Relaxed structures from a DFT study of interstitial H near the interface of pseudomorphic Al0.25Ga0.75As on GaAs(001)

They can include metastable forms and reference structures, such as a clean host or a free molecule. Learned potentials proposed many of the starting structures, and made any amorphous part.

A periodic cell (Al24As192Ga168H, charge +1), relaxed in HSE06:
385
Lattice="11.3359 11.3359 0 -11.3359 11.3359 0 0 0 34.0223" pbc="T T T"
As 1.415 1.416 0.695
As -1.416 4.253 0.695
As 4.252 4.253 0.695
As -4.253 7.084 0.695
As 1.415 7.084 0.696
As 7.083 7.084 0.694
As -7.084 9.921 0.694
As -1.416 9.921 0.694
As 4.252 9.921 0.695
As 9.92 9.921 0.695
As -4.254 12.752 0.693
As 1.415 12.752 0.695
As 7.084 12.752 0.696
As -1.417 15.589 0.694
As 4.252 15.589 0.694
As 1.415 18.421 0.693
Ga 0 2.834 2.113
Ga -2.835 5.669 2.113
Ga 2.833 5.668 2.114
Ga -5.669 8.503 2.112
Ga -0.001 8.503 2.113
Ga 5.667 8.502 2.114
Ga -8.502 11.337 2.112
Ga -2.836 11.337 2.112
Ga 2.833 11.337 2.113
Ga 8.502 11.337 2.114
Ga -5.669 14.17 2.112
Ga -0.001 14.171 2.112
Ga 5.667 14.171 2.113
Ga -2.835 17.005 2.112
Ga 2.833 17.006 2.111
Ga 0 19.839 2.112
As -1.417 1.417 3.53
As -4.252 4.253 3.53
As 1.415 4.252 3.53
As -7.085 7.086 3.529
As -1.417 7.085 3.53
As 4.25 7.085 3.53
As -9.92 9.921 3.529
As -4.253 9.921 3.529
As 1.415 9.921 3.53
As 7.083 9.921 3.53
As -7.085 12.753 3.529
As -1.419 12.754 3.527
As 4.251 12.754 3.53
As -4.253 15.589 3.528
As 1.415 15.59 3.527
As -1.417 18.422 3.528
Ga -0.001 0.001 4.945
Ga -2.835 2.835 4.944
Ga 2.833 2.835 4.944
Ga -5.67 5.67 4.944
Ga -0.001 5.669 4.945
Ga 5.667 5.669 4.944
Ga -8.503 8.503 4.943
Ga -2.836 8.504 4.943
Ga 2.833 8.503 4.944
Ga 8.501 8.503 4.943
Ga -5.669 11.337 4.944
Ga -0.003 11.338 4.943
Ga 5.667 11.337 4.945
Ga -2.836 14.171 4.942
Ga 2.832 14.173 4.941
Ga -0.001 17.006 4.944
As 1.416 1.419 6.362
As -1.419 4.253 6.363
As 4.25 4.252 6.362
As -4.253 7.087 6.361
As 1.415 7.087 6.362
As 7.084 7.087 6.36
As -7.086 9.92 6.361
As -1.419 9.921 6.361
As 4.249 9.921 6.362
As 9.917 9.92 6.362
As -4.252 12.754 6.361
As 1.414 12.757 6.357
As 7.084 12.755 6.362
As -1.419 15.588 6.36
As 4.248 15.589 6.361
As 1.416 18.422 6.361
Ga -0.002 2.836 7.776
Ga -2.837 5.671 7.775
Ga 2.833 5.67 7.776
Ga -5.67 8.504 7.776
Ga -0.002 8.505 7.775
Ga 5.667 8.503 7.774
Ga -8.503 11.337 7.775
Ga -2.836 11.338 7.776
Ga 2.829 11.341 7.771
Ga 8.5 11.337 7.776
Ga -5.669 14.172 7.775
Ga -0.002 14.172 7.774
Ga 5.665 14.172 7.775
Ga -2.835 17.005 7.774
Ga 2.832 17.005 7.776
Ga -0.002 19.838 7.776
As -1.42 1.419 9.195
As -4.256 4.255 9.193
As 1.415 4.254 9.195
As -7.087 7.087 9.195
As -1.421 7.09 9.193
As 4.25 7.087 9.194
As -9.921 9.92 9.194
As -4.253 9.921 9.195
As 1.413 9.926 9.19
As 7.083 9.92 9.194
As -7.086 12.755 9.194
As -1.418 12.755 9.194
As 4.244 12.756 9.19
As -4.251 15.589 9.193
As 1.415 15.588 9.194
As -1.419 18.421 9.193
Ga 2.835 2.838 10.606
Ga -5.671 5.67 10.611
Ga -0.003 5.674 10.604
Ga 5.669 5.67 10.607
Ga -2.837 8.505 10.611
Ga 2.834 8.513 10.6
Ga 8.499 8.501 10.607
Ga -5.669 11.339 10.608
Ga -0.002 11.34 10.609
Ga 5.657 11.336 10.6
Ga 11.331 11.335 10.606
Ga -2.834 14.173 10.607
Ga 2.83 14.172 10.609
Ga 8.495 14.173 10.604
Ga -0.003 17.003 10.607
Ga 2.83 19.838 10.608
As 1.413 1.421 12.024
As -1.426 4.26 12.022
As 4.251 4.255 12.028
As -4.256 7.089 12.031
As 1.411 7.102 12.015
As 7.084 7.086 12.029
As -7.087 9.921 12.027
As -1.42 9.923 12.029
As 4.249 9.921 12.03
As 9.915 9.919 12.028
As -4.25 12.755 12.027
As 1.417 12.753 12.029
As 7.067 12.759 12.015
As -1.417 15.587 12.03
As 4.246 15.59 12.029
As 1.415 18.42 12.027
Ga -0.008 2.842 13.425
Ga -2.839 5.673 13.445
Ga 2.837 5.697 13.418
Ga -5.672 8.506 13.445
Ga -0.001 8.51 13.443
Ga 5.667 8.503 13.444
Ga -8.506 11.339 13.433
Ga -2.834 11.341 13.445
Ga 2.833 11.337 13.445
Ga 8.473 11.333 13.418
Ga -5.661 14.176 13.438
Ga 0.001 14.169 13.443
Ga 5.659 14.171 13.443
Ga -2.835 17.004 13.441
Ga 2.829 17.003 13.444
Ga -0.006 19.831 13.438
As 1.4 4.293 14.826
As 9.876 12.77 14.827
As -7.089 7.088 14.865
As -1.423 7.095 14.861
As 4.25 7.088 14.865
As -9.917 9.917 14.858
As -4.255 9.923 14.866
As 1.417 9.921 14.866
As 7.082 9.92 14.865
As -7.083 12.751 14.858
As -1.414 12.752 14.865
As 4.249 12.753 14.866
As -4.249 15.588 14.866
As 1.418 15.583 14.865
As 7.075 15.593 14.861
As -1.418 18.42 14.866
Ga 2.873 2.92 16.199
Ga 11.25 11.297 16.199
Ga -0.005 5.69 16.281
Ga 5.674 5.674 16.277
Ga -2.832 8.512 16.285
Ga 2.835 8.507 16.282
Ga 8.496 8.496 16.279
Ga 0.003 11.337 16.283
Ga 5.663 11.335 16.281
Ga -5.646 11.36 16.281
Ga -2.824 14.175 16.276
Ga 2.832 14.167 16.285
Ga 8.48 14.175 16.282
Ga -0.006 16.994 16.275
Ga 5.658 17.001 16.284
Ga 2.809 19.815 16.282
As 1.194 1.639 17.483
As -1.448 4.283 17.69
As 4.255 4.26 17.707
As -4.242 7.074 17.693
As 1.416 7.09 17.703
As 7.083 7.086 17.706
As -7.032 9.866 17.678
As -1.412 9.919 17.705
As 4.25 9.921 17.704
As 9.911 9.916 17.708
As -4.23 12.751 17.705
As 1.417 12.751 17.704
As 7.078 12.752 17.703
As -1.415 15.586 17.706
As 4.252 15.582 17.705
As 1.417 18.399 17.705
H -9.249 12.081 18.346
Ga -2.845 5.678 19.136
Ga 2.833 5.68 19.121
Ga -5.626 8.46 19.142
Ga 0.002 8.504 19.128
Ga 5.665 8.505 19.12
Ga -2.821 11.33 19.131
Ga 2.834 11.336 19.124
Ga 8.49 11.337 19.122
Ga -5.642 14.175 19.099
Ga 0.003 14.167 19.122
Ga 5.666 14.168 19.128
Ga -2.833 17.003 19.119
Ga 2.839 16.989 19.131
Ga -0.005 19.812 19.1
Ga -0.08 2.912 19.172
Ga -8.179 11.013 19.453
As -1.411 7.082 20.548
As 4.252 7.087 20.544
As 1.417 9.921 20.545
As 7.081 9.92 20.544
As -1.41 12.751 20.547
As 4.251 12.751 20.546
As -4.252 15.588 20.545
As 1.416 15.582 20.547
As 7.085 15.583 20.548
As -1.417 18.419 20.545
As 1.424 4.259 20.55
As -4.24 9.914 20.553
As 9.914 12.744 20.55
As -7.024 12.782 20.604
As 4.258 18.406 20.552
As 1.388 21.195 20.602
Al -0.001 0.017 21.986
Ga 2.813 2.837 21.994
Al 0.001 5.672 21.973
Al 5.667 5.67 21.958
Ga -2.823 8.496 21.977
Ga 2.833 8.504 21.965
Ga 8.498 8.503 21.961
Al -5.62 11.325 22.009
Al 0.004 11.334 21.965
Al 5.666 11.336 21.963
Ga -2.827 14.169 21.963
Ga 2.835 14.166 21.968
Ga 8.498 14.169 21.977
Al 0.001 16.998 21.96
Al 5.674 16.993 21.974
Ga 2.849 19.787 22.015
As -1.413 4.252 23.381
As 4.256 4.254 23.379
As -4.249 7.078 23.383
As 1.418 7.084 23.381
As 7.082 7.082 23.375
As -7.075 9.915 23.39
As -1.408 9.92 23.384
As 4.253 9.921 23.378
As 9.92 9.918 23.377
As -9.92 12.747 23.401
As 1.416 12.749 23.38
As 7.081 12.747 23.382
As -4.228 12.757 23.403
As -1.414 15.589 23.378
As 4.254 15.583 23.384
As 1.408 18.393 23.404
Ga -0.005 2.839 24.814
Ga -2.832 5.666 24.808
Ga 2.835 5.67 24.805
Ga -5.658 8.493 24.813
Ga 0.004 8.501 24.807
Ga 5.667 8.502 24.799
Ga -8.494 11.328 24.816
Ga -2.817 11.33 24.818
Ga 2.835 11.335 24.802
Ga 8.501 11.335 24.804
Ga -5.667 14.171 24.807
Ga 0.002 14.168 24.8
Ga 5.669 14.166 24.807
Ga -2.834 17.004 24.799
Ga 2.841 16.987 24.819
Ga -0.001 19.838 24.807
As -4.251 4.25 26.221
As 1.418 4.254 26.222
As -7.08 7.079 26.225
As -1.412 7.082 26.221
As 4.255 7.084 26.218
As -4.247 9.918 26.225
As 1.418 9.921 26.221
As 7.083 9.918 26.218
As 4.253 12.748 26.221
As 9.919 12.749 26.222
As -7.079 12.751 26.224
As -1.406 12.753 26.227
As -4.251 15.591 26.219
As 1.414 15.58 26.227
As -1.417 18.418 26.219
As 1.416 21.253 26.224
Al 0 0 27.639
Ga -2.835 2.833 27.641
Ga 2.834 2.834 27.641
Al -5.665 5.664 27.641
Al 0.001 5.668 27.64
Al 5.669 5.669 27.637
Ga -8.5 8.498 27.641
Ga -2.83 8.499 27.642
Ga 2.835 8.502 27.638
Ga 8.501 8.501 27.638
Al -5.664 11.334 27.64
Al 0.006 11.334 27.641
Al 5.669 11.334 27.637
Ga -2.833 14.17 27.638
Ga 2.836 14.164 27.642
Al 0 17.003 27.637
As 4.254 4.254 29.05
As 4.254 9.92 29.05
As 9.921 9.92 29.049
As 1.415 1.414 29.051
As -1.414 4.252 29.051
As -4.251 7.081 29.052
As 1.416 7.083 29.051
As 7.083 7.083 29.05
As -7.082 9.92 29.051
As -1.413 9.92 29.051
As 1.417 12.748 29.055
As 7.083 12.749 29.051
As -4.251 12.751 29.05
As -1.415 15.59 29.05
As 4.254 15.587 29.051
As 1.414 18.417 29.05
Ga 0 2.834 30.472
Ga -2.833 5.667 30.473
Ga 2.835 5.668 30.471
Ga -5.667 8.501 30.471
Ga 0.001 8.502 30.472
Ga 5.668 8.502 30.471
Ga -8.501 11.335 30.471
Ga -2.833 11.336 30.471
Ga 2.836 11.334 30.473
Ga 8.502 11.335 30.471
Ga -5.667 14.17 30.47
Ga 0 14.17 30.471
Ga 5.668 14.169 30.472
Ga -2.834 17.004 30.471
Ga 2.835 17.003 30.471
Ga 0 19.838 30.47
As -1.415 1.415 31.888
As -4.253 4.252 31.888
As 1.415 4.253 31.888
As -7.083 7.082 31.887
As -1.414 7.082 31.888
As 4.253 7.083 31.888
As -9.921 9.921 31.887
As -4.253 9.921 31.887
As 1.416 9.92 31.889
As 7.083 9.921 31.888
As -7.083 12.751 31.887
As -1.415 12.751 31.888
As 4.254 12.75 31.889
As -4.254 15.59 31.887
As 1.415 15.589 31.888
As -1.415 18.419 31.887
Al 0 0 33.303
Ga -2.834 2.834 33.303
Ga 2.834 2.834 33.302
Al -5.668 5.668 33.303
Al 0 5.668 33.304
Al 5.668 5.668 33.304
Ga -8.502 8.502 33.301
Ga -2.834 8.502 33.302
Ga 2.834 8.501 33.304
Ga 8.502 8.502 33.303
Al -5.668 11.336 33.302
Al 0 11.336 33.303
Al 5.669 11.336 33.305
Ga -2.835 14.17 33.302
Ga 2.834 14.17 33.302
Al 0 17.005 33.303

A periodic cell (Al24As192Ga168H, net moment 1 μB), relaxed in HSE06:
385
Lattice="11.3359 11.3359 0 -11.3359 11.3359 0 0 0 34.0223" pbc="T T T"
As 1.415 1.416 0.694
As -1.415 4.252 0.695
As 4.252 4.252 0.694
As -4.252 7.084 0.694
As 1.415 7.082 0.696
As 7.083 7.084 0.694
As -7.084 9.921 0.692
As -1.416 9.92 0.694
As 4.253 9.92 0.695
As 9.921 9.921 0.694
As -4.254 12.752 0.692
As 1.416 12.752 0.694
As 7.085 12.752 0.696
As -1.416 15.589 0.692
As 4.253 15.589 0.694
As 1.415 18.421 0.692
Ga 0 2.834 2.114
Ga -2.834 5.668 2.113
Ga 2.833 5.667 2.114
Ga -5.669 8.503 2.111
Ga -0.001 8.502 2.113
Ga 5.668 8.502 2.114
Ga -8.503 11.337 2.112
Ga -2.837 11.337 2.11
Ga 2.834 11.336 2.113
Ga 8.503 11.337 2.114
Ga -5.669 14.17 2.112
Ga -0.001 14.171 2.111
Ga 5.668 14.171 2.113
Ga -2.835 17.004 2.112
Ga 2.833 17.006 2.11
Ga 0 19.839 2.112
As -1.418 1.418 3.531
As -4.254 4.254 3.53
As 1.414 4.253 3.531
As -7.087 7.088 3.527
As -1.419 7.086 3.53
As 4.25 7.086 3.529
As -9.921 9.922 3.53
As -4.255 9.922 3.527
As 1.414 9.921 3.528
As 7.083 9.922 3.529
As -7.087 12.754 3.53
As -1.421 12.755 3.525
As 4.25 12.755 3.528
As -4.254 15.589 3.528
As 1.414 15.592 3.525
As -1.418 18.423 3.528
Ga -0.002 0.002 4.947
Ga -2.836 2.837 4.946
Ga 2.832 2.836 4.946
Ga -5.672 5.672 4.944
Ga -0.003 5.67 4.947
Ga 5.666 5.669 4.946
Ga -8.504 8.505 4.945
Ga -2.838 8.506 4.943
Ga 2.831 8.504 4.944
Ga 8.501 8.505 4.944
Ga -5.671 11.338 4.946
Ga -0.006 11.339 4.941
Ga 5.666 11.339 4.945
Ga -2.837 14.172 4.943
Ga 2.831 14.176 4.939
Ga -0.002 17.007 4.945
As 1.413 1.421 6.364
As -1.421 4.255 6.363
As 4.248 4.254 6.363
As -4.257 7.091 6.359
As 1.413 7.089 6.362
As 7.082 7.088 6.359
As -7.09 9.923 6.363
As -1.423 9.925 6.359
As 4.247 9.923 6.36
As 9.915 9.922 6.363
As -4.255 12.757 6.362
As 1.408 12.763 6.351
As 7.081 12.757 6.362
As -1.421 15.591 6.359
As 4.245 15.593 6.359
As 1.413 18.425 6.362
Ga -0.004 2.838 7.78
Ga -2.841 5.675 7.775
Ga 2.831 5.673 7.779
Ga -5.673 8.507 7.779
Ga -0.006 8.509 7.775
Ga 5.665 8.505 7.775
Ga -8.506 11.34 7.781
Ga -2.839 11.341 7.779
Ga 2.823 11.347 7.763
Ga 8.497 11.339 7.779
Ga -5.671 14.174 7.78
Ga -0.005 14.176 7.776
Ga 5.661 14.176 7.775
Ga -2.837 17.007 7.776
Ga 2.829 17.009 7.779
Ga -0.004 19.842 7.78
As -1.423 1.422 9.196
As -4.261 4.261 9.191
As 1.412 4.257 9.196
As -7.092 7.091 9.196
As -1.426 7.095 9.191
As 4.249 7.091 9.194
As -9.925 9.924 9.197
As -4.257 9.926 9.196
As 1.409 9.936 9.183
As 7.079 9.922 9.194
As -7.09 12.759 9.197
As -1.422 12.76 9.195
As 4.234 12.761 9.183
As -4.253 15.592 9.194
As 1.41 15.593 9.195
As -1.422 18.423 9.194
Ga -2.845 2.843 10.604
Ga 2.83 2.842 10.614
Ga -5.675 5.675 10.613
Ga -0.009 5.679 10.605
Ga 5.667 5.673 10.611
Ga -8.508 8.508 10.615
Ga -2.841 8.509 10.613
Ga 2.831 8.525 10.593
Ga 8.498 8.504 10.611
Ga -5.674 11.342 10.615
Ga -0.005 11.345 10.611
Ga 5.645 11.34 10.593
Ga 11.328 11.34 10.614
Ga -2.838 14.177 10.614
Ga 2.826 14.176 10.611
Ga -0.007 17.008 10.614
As 1.409 1.425 12.03
As -1.429 4.263 12.02
As 4.248 4.261 12.029
As -4.26 7.094 12.031
As 1.405 7.121 11.999
As 7.082 7.089 12.032
As -7.092 9.927 12.033
As -1.425 9.93 12.028
As 4.247 9.924 12.028
As 9.91 9.922 12.029
As -4.256 12.761 12.03
As 1.413 12.757 12.031
As 7.049 12.765 11.999
As -1.421 15.591 12.034
As 4.24 15.595 12.028
As 1.409 18.427 12.03
Ga -0.013 2.847 13.437
Ga -2.843 5.677 13.446
Ga 2.827 5.718 13.403
Ga -0.006 8.515 13.443
Ga -8.511 11.345 13.448
Ga -2.841 11.344 13.449
Ga 2.831 11.34 13.448
Ga 8.452 11.343 13.403
Ga -5.673 14.175 13.45
Ga 5.655 14.177 13.443
Ga 2.826 17.011 13.449
Ga -0.004 19.843 13.45
Ga -5.676 8.51 13.451
Ga 5.665 8.506 13.45
Ga -0.003 14.173 13.451
Ga -2.838 17.008 13.451
As 1.405 4.319 14.802
As 9.852 12.765 14.803
As -7.095 7.094 14.868
As -1.425 7.099 14.859
As 4.248 7.089 14.863
As -9.919 9.923 14.871
As -4.259 9.929 14.868
As 1.415 9.922 14.867
As 7.083 9.922 14.864
As -7.089 12.754 14.871
As -1.419 12.755 14.869
As 4.248 12.756 14.867
As -4.253 15.589 14.87
As 1.415 15.589 14.869
As 7.071 15.595 14.859
As -1.418 18.424 14.87
Ga 2.844 2.93 16.193
Ga 11.241 11.326 16.192
Ga -0.009 5.683 16.277
Ga 5.665 5.67 16.287
Ga -2.839 8.511 16.284
Ga 2.833 8.504 16.284
Ga 8.502 8.505 16.289
Ga -5.668 11.34 16.302
Ga -0.001 11.337 16.287
Ga 5.666 11.337 16.283
Ga -2.833 14.173 16.288
Ga 2.833 14.171 16.288
Ga 8.488 14.179 16.278
Ga -0.002 17.004 16.287
Ga 5.659 17.009 16.283
Ga 2.83 19.839 16.303
As 1.078 1.756 17.359
As -1.469 4.304 17.693
As -4.252 7.084 17.696
As 1.415 7.085 17.701
As 7.084 7.085 17.704
As -7.033 9.869 17.716
As -1.415 9.918 17.705
As 4.251 9.92 17.703
As -4.242 12.749 17.71
As 1.416 12.752 17.705
As 7.084 12.754 17.701
As -7.085 15.583 17.708
As -1.416 15.588 17.707
As 4.253 15.586 17.705
As 1.42 18.411 17.71
As -1.41 21.256 17.71
H -9.272 12.107 18.381
Ga -0.084 2.918 19.134
Ga -2.859 5.692 19.126
Ga 2.832 5.669 19.119
Ga -5.639 8.472 19.137
Ga 0 8.499 19.125
Ga 5.668 8.502 19.122
Ga -2.828 11.329 19.131
Ga 2.835 11.335 19.123
Ga 8.502 11.338 19.119
Ga -5.66 14.158 19.126
Ga 0.001 14.168 19.125
Ga 5.671 14.17 19.125
Ga -2.833 17.005 19.125
Ga 2.841 16.998 19.131
Ga 0.016 19.832 19.128
Ga -8.309 11.149 19.337
As -1.403 1.404 20.542
As -4.246 4.245 20.548
As 1.427 4.241 20.543
As -1.41 7.077 20.547
As 4.254 7.08 20.541
As 1.418 9.918 20.544
As 7.087 9.919 20.541
As -1.411 12.749 20.547
As 4.255 12.749 20.544
As -4.25 15.585 20.544
As 1.419 15.583 20.548
As -1.411 18.418 20.544
As -4.237 9.908 20.556
As -7.005 12.748 20.621
As 4.264 18.403 20.556
As 1.429 21.181 20.619
Ga -2.825 2.823 21.962
Al 0.01 5.66 21.96
Ga -2.818 8.494 21.972
Ga 2.837 8.499 21.96
Al -11.318 11.326 21.967
Al -5.616 11.319 22.012
Al 0.005 11.332 21.963
Al 5.671 11.333 21.958
Ga -8.494 14.155 21.972
Ga -2.83 14.165 21.966
Ga 2.838 14.165 21.965
Al -5.666 17.001 21.958
Al 0.003 16.998 21.964
Al 5.677 16.988 21.971
Ga -2.83 19.836 21.96
Ga 2.849 19.779 22.017
As -1.407 4.246 23.376
As -4.245 7.074 23.382
As 1.422 7.077 23.377
As -7.069 9.904 23.392
As -1.403 9.916 23.386
As 4.257 9.917 23.375
As -9.912 12.741 23.386
As -4.217 12.745 23.412
As 1.42 12.746 23.38
As 7.088 12.743 23.377
As -7.077 15.585 23.378
As -1.411 15.584 23.38
As 4.258 15.578 23.386
As -4.249 18.415 23.375
As 1.416 18.378 23.414
As -1.409 21.252 23.377
Ga 0.005 2.829 24.799
Ga -2.825 5.659 24.799
Ga 2.841 5.664 24.798
Ga -5.655 8.489 24.811
Ga 0.01 8.495 24.801
Ga 5.672 8.498 24.796
Ga -8.49 11.324 24.803
Ga -2.807 11.329 24.823
Ga 2.839 11.33 24.798
Ga 8.507 11.329 24.798
Ga -5.66 14.165 24.801
Ga 0.006 14.164 24.801
Ga 5.675 14.16 24.801
Ga -2.831 17 24.797
Ga 2.842 16.976 24.824
Ga 0.003 19.83 24.802
As -1.41 1.409 26.217
As -4.246 4.246 26.218
As 1.421 4.248 26.217
As -1.408 7.076 26.218
As 4.259 7.079 26.218
As -4.241 9.913 26.226
As 1.423 9.915 26.22
As 7.087 9.915 26.217
As -7.076 12.746 26.219
As -1.397 12.749 26.234
As 4.258 12.743 26.22
As -4.248 15.586 26.22
As 1.418 15.57 26.235
As -1.413 18.413 26.22
As 4.261 18.408 26.226
As 1.42 21.249 26.22
Ga -2.828 2.828 27.634
Al -5.66 5.659 27.638
Al 0.006 5.662 27.634
Ga -8.497 8.495 27.635
Ga -2.825 8.493 27.638
Ga 2.841 8.497 27.635
Al -11.331 11.331 27.633
Al -5.661 11.33 27.635
Al 0.014 11.329 27.643
Al 5.673 11.329 27.635
Ga -8.497 14.165 27.633
Ga -2.829 14.167 27.636
Ga 2.841 14.155 27.643
Al -5.663 17.001 27.634
Al 0.003 16.998 27.636
Ga -2.832 19.833 27.634
As -1.411 4.248 29.048
As 1.42 7.079 29.049
As -7.079 9.917 29.048
As -9.918 12.747 29.047
As -4.249 12.748 29.049
As 7.087 12.746 29.049
As -7.079 15.586 29.048
As 1.418 18.414 29.049
As -1.412 21.253 29.047
As -4.247 7.077 29.052
As -1.409 9.915 29.052
As 4.258 9.916 29.051
As 1.423 12.742 29.061
As -1.412 15.586 29.053
As 4.258 15.582 29.052
As -4.25 18.416 29.05
Ga 0.004 2.83 30.467
Ga -2.829 5.663 30.47
Ga 2.838 5.664 30.468
Ga -5.664 8.498 30.467
Ga 0.005 8.497 30.47
Ga 5.671 8.498 30.47
Ga -8.499 11.333 30.466
Ga -2.83 11.332 30.468
Ga 2.841 11.329 30.476
Ga 8.505 11.332 30.468
Ga -5.665 14.167 30.467
Ga 0.003 14.166 30.47
Ga 5.673 14.165 30.47
Ga -2.832 17.001 30.47
Ga 2.838 16.999 30.468
Ga 0.003 19.835 30.467
As -1.412 1.413 31.886
As -4.25 4.25 31.888
As 1.417 4.251 31.886
As -7.081 7.081 31.886
As -1.412 7.08 31.888
As 4.255 7.08 31.888
As -9.92 9.92 31.885
As -4.251 9.919 31.886
As 1.418 9.916 31.891
As 7.085 9.919 31.887
As -7.082 12.749 31.885
As -1.413 12.748 31.888
As 4.258 12.748 31.891
As -4.253 15.587 31.887
As 1.417 15.587 31.888
As -1.413 18.418 31.887
Ga -2.831 2.832 33.301
Al -5.666 5.666 33.301
Al 0.002 5.665 33.303
Ga -8.501 8.501 33.298
Ga -2.833 8.5 33.3
Ga 2.836 8.498 33.304
Al -11.334 11.335 33.301
Al -5.667 11.334 33.3
Al 0.002 11.334 33.303
Al 5.671 11.334 33.305
Ga -8.501 14.168 33.3
Ga -2.833 14.169 33.3
Ga 2.836 14.168 33.301
Al -5.667 17.002 33.303
Al 0.001 17.003 33.301
Ga -2.832 19.837 33.301
